* Si dangling bond with three Si back-bonds in the near-interface region of Si(001) covered by SiO2, model 3, 0.8 Å into the Si from interface 2, total charge 0, reaction: Si• + HCl → Si-Cl + H: r2SCAN+rVV10 (remark: one path at one site in one model; the released atom ends up bonded, not free; may include a change elsewhere in the stack; not checked against measurements) reverse barrier 1.08 eV
* an O vacancy near the interface of SiO2 on the polar faces of 4H-SiC, 5.2 Å into the amorphous SiO2 from interface 1, the Si face, (0001), of 4H-SiC against SiO2, total charge 0, reaction: Si-Si + a free H atom → Si• + H-Si, or a bridge of H: r2SCAN+rVV10 (remark: one path at one site in one model; more than one step, with one saddle converged; not checked against measurements) reverse barrier 1.94 eV
* (101)-oriented alpha-cristobalite SiO2 with a silanol number of 4.9 OH/nm2 (all single silanols), reaction O-Ga(NMe2)2* + NH3 → O-Ga(NH2)(NMe2)* + HNMe2 (co-reactant's ligand exchange; following O-H* + Ga(NMe2)3 → O-Ga(NMe2)2* + HNMe2; the grafted Ga is bonded to one O and one OH of the surface), computational cell spanning 1.63 nm^2: HSE06-D3(BJ)//r2SCAN+rVV10 with a ωB97M-V cluster correction (remark: r2SCAN+rVV10 missed its lab check on barriers; a barrierless path may exist; a higher saddle may lie on the way; the saddle covers only a later part of the step; the saddle covers only part of the step) reverse energy barrier from the product state before desorption 0.23 eV